compound; space group; functional; result; experiment
Sr(OH)2·H2O; Cm; r2SCAN+rVV10; "density 3.32 g/cm³; energy above competing phases 41 meV/atom; cohesive energy 4.12 eV/atom"; -
YbSb2O4Cl; P2_1/c; r²SCAN; volume 16.2 Å³ per atom; -
Cs2LiFeO4; I-4m2; r²SCAN; calculated band gap 0.79 eV; -
Gd4Ni3Ru3Ga2; C2/m; r²SCAN; "density 10.14 g/cm³; energy above competing phases 14 meV/atom; cohesive energy 4.99 eV/atom; states at Fermi level 0.56 per eV per atom"; -
CsCuNpSe2S; Cmcm; r²SCAN; "largest atomic moment 3.03 μB; magnetisation 0.21 T; lead of parallel spins over the best other order 0.0 meV per magnetic atom"; -
Tl2GeTe3; Pnma; r2SCAN+rVV10; "density 7.39 g/cm³; energy above competing phases -13 meV/atom; cohesive energy 2.96 eV/atom"; Tl2GeTe3 (orthorhombic): density 7.61 g/cm³ (single crystal, calculated from lattice parameters, X-ray)
YNb2Si2; P4/mbm; r²SCAN; net moment 0.00 μB per atom; -
LiEuPSe4; Ama2; r2SCAN+rVV10; net moment 0.00 μB per atom; -